DFT results

At the PET-OMat-S (machine-learned potential) level, a neutral Li vacancy (10-fold site) in Li2Zn2PAs (space group R3m) (under +1.2% of biaxial strain in the (0001) plane ({111} on the underlying cubic axes), 24-atom cell, from the pure elements) shows an energy of formation of 1.6 eV.
According to SevenNet-l3i5 (machine-learned potential), a neutral tantalum-site vacancy (V<sub>Ta</sub>) (site 2 of 2) in monoclinic YScTa<sub>2</sub>O<sub>8</sub> (space group P2) (24-atom cell, μ<sub>i</sub> = μ<sub>i</sub>(pure element)) has an energy of formation of 16.9 eV.
According to DFT-LDA, a neutral germanium-site vacancy (V<sub>Ge</sub>) in tetragonal Li<sub>2</sub>Be<sub>2</sub>GeS (space group P4mm) (24-atom cell, μ<sub>i</sub> = μ<sub>i</sub>(pure element)) (remark: doubtful: it includes the strain energy of another functional's geometry) has an energy of formation of 3.3 eV.
According to PET-OMat-S (machine-learned potential), a neutral magnesium-site vacancy (V<sub>Mg</sub>) (site 1 of 2) in rhombohedral ordered Mg<sub>0.4</sub>Zn<sub>0.6</sub>O (space group R3m) (30-atom cell, μ<sub>i</sub> = μ<sub>i</sub>(pure element)) has an energy of formation of 8.0 eV.
At the SevenNet-0 (machine-learned potential) level, a neutral H interstitial in Ba4Ti2PtO10 (space group Cmce) (34-atom cell, from the pure elements) shows an energy of formation of -0.2 eV.
According to GGA-PBE, a neutral carbon-site vacancy (V<sub>C</sub>) (site 3 of 3) in rhombohedral Ti<sub>2</sub>Ta<sub>2</sub>C<sub>3</sub> (space group R3m) (28-atom cell, μ<sub>i</sub> = μ<sub>i</sub>(pure element)) (remark: doubtful: it includes the strain energy of another functional's geometry) has an energy of formation of 0.7 eV.
According to optB86b-vdW, neutral interstitial aluminum (Al<sub>i</sub>) in rhombohedral ordered AlTe<sub>0.5</sub>Se<sub>0.5</sub> (space group R3m) (28-atom cell, μ<sub>i</sub> = μ<sub>i</sub>(pure element)) (remark: doubtful: it includes the strain energy of another functional's geometry) has an energy of formation of 2.0 eV.
According to GGA-PBE, neutral interstitial carbon (C<sub>i</sub>) in 15R-SiC (40-atom supercell, Si-rich conditions) has an energy of formation of 7.0 eV.
At the PET-OMAD-S (machine-learned potential) level, a neutral barium-site vacancy (V<sub>Ba</sub>) in rhombohedral BaPtZnGa (space group R3m) (32-atom cell, μ<sub>i</sub> = μ<sub>i</sub>(pure element)) shows an energy of formation of 2.0 eV.
According to GGA-PBE, a neutral N vacancy in Nb2CN (space group P-3m1) (under +2% of biaxial strain in the (0001) plane, 36-atom cell, from the pure elements) (remark: doubtful: it includes the strain energy of another functional's geometry) has an energy of formation of 2.0 eV.
According to GGA-PBE, neutral interstitial fluorine (F<sub>i</sub>) in tetragonal KAuF<sub>4</sub> (space group I4/mcm) (24-atom cell, μ<sub>i</sub> = μ<sub>i</sub>(pure element)) has an energy of formation of 0.4 eV.
According to GGA-PBEsol, a neutral hydrogen interstitial (H<sub>i</sub>) in orthorhombic TaTi<sub>3</sub>Si<sub>4</sub> (space group Pmmm) (32-atom cell, μ<sub>i</sub> = μ<sub>i</sub>(pure element)) has an energy of formation of 0.6 eV.
According to PBE+D3(BJ), a neutral S vacancy (site 3 of 3) in Sn2S3Te (space group P3m1) (24-atom cell, from the pure elements) has an energy of formation of 1.8 eV.
At the GGA-PBEsol level, a neutral oxygen-site vacancy (V<sub>O</sub>) in tetragonal CsOs<sub>2</sub>O<sub>6</sub> (space group I4<sub>1</sub>/amd) (36-atom cell, μ<sub>i</sub> = μ<sub>i</sub>(pure element)) shows an energy of formation of 3.1 eV.
According to GGA-PBE, a neutral Ca vacancy in CaWO4 (space group I41/a) (24-atom cell, from the pure elements) has an energy of formation of 10.7 eV.
At the DFT-LDA level, a neutral nitrogen-site vacancy (V<sub>N</sub>) (site 5 of 8) in monoclinic ordered Ge<sub>0.5</sub>Si<sub>2.5</sub>N<sub>4</sub> (space group Pm) (28-atom cell, μ<sub>i</sub> = μ<sub>i</sub>(pure element)) (remark: doubtful: it includes the strain energy of another functional's geometry) shows an energy of formation of 6.1 eV.
According to GGA-PBE, neutral interstitial oxygen (O<sub>i</sub>) in tetragonal BNbO<sub>4</sub> (space group I4<sub>1</sub>/amd) (36-atom cell, μ<sub>i</sub> = μ<sub>i</sub>(pure element)) (remark: doubtful: it includes the strain energy of another functional's geometry) has an energy of formation of 3.5 eV.
According to SCAN, a neutral Al-on-B antisite in AlBN2 (space group P-4m2) (32-atom cell, from the pure elements) (remark: doubtful: it includes the strain energy of another functional's geometry) has an energy of formation of -1.6 eV.
According to GGA-PBE, a neutral sulfur-site vacancy (V<sub>S</sub>) (site 5 of 6) in monoclinic WMo<sub>2</sub>S<sub>6</sub> (space group Cm) (27-atom cell, μ<sub>i</sub> = μ<sub>i</sub>(pure element)) (remark: doubtful: it includes the strain energy of another functional's geometry) has an energy of formation of 2.6 eV.
At the MACE-MPA-0 (machine-learned potential) level, a neutral C vacancy (site 1 of 6) in SnSi5C6 (space group P3m1) (48-atom cell, from the pure elements) shows an energy of formation of 3.3 eV.
According to PET-OMAD-S (machine-learned potential), neutral interstitial cadmium (Cd<sub>i</sub>) in orthorhombic CdHg<sub>3</sub>SeTe<sub>3</sub> (space group Pmm2) (32-atom cell, μ<sub>i</sub> = μ<sub>i</sub>(pure element)) has an energy of formation of 0.7 eV.
According to PBE+D3, a neutral oxygen-site vacancy (V<sub>O</sub>) (site 1 of 3) in orthorhombic ordered Sn<sub>0.75</sub>Ge<sub>0.25</sub>O<sub>2</sub> (space group Immm) (24-atom cell, μ<sub>i</sub> = μ<sub>i</sub>(pure element)) (remark: doubtful: it includes the strain energy of another functional's geometry) has an energy of formation of 3.6 eV.
At the SevenNet-l3i5 (machine-learned potential) level, a neutral gallium-on-copper antisite defect (Ga<sub>Cu</sub>) in 2H-CuGaO<sub>2</sub> (32-atom cell, μ<sub>i</sub> = μ<sub>i</sub>(pure element)) shows an energy of formation of -0.4 eV.
At the WC level, a neutral oxygen-site vacancy (V<sub>O</sub>) (next to 1 Ti) in monoclinic HfGeZrTiO<sub>8</sub> (space group C2) (24-atom cell, μ<sub>i</sub> = μ<sub>i</sub>(pure element)) (remark: doubtful: it includes the strain energy of another functional's geometry) shows an energy of formation of 6.0 eV.